Simulation summary

Calculations on Ru2CaS5O [Cm, #8] (+2% uniaxial strain along [100], other dimensions held) with CHGNet 0.3.0 (machine-learned potential) yield a strain energy per atom of 2.073 meV per atom and a σ (uniaxial, tension positive) of 1.883 GPa. With r2SCAN+D4, we obtain for Al3Ga3P4N2 [P3m1, #156] (-2.4% biaxial strain in the (11-20) plane) a strain energy per atom of 15.00 meV per atom and a ⟨σ_∥⟩ (tension positive) of -6.125 GPa.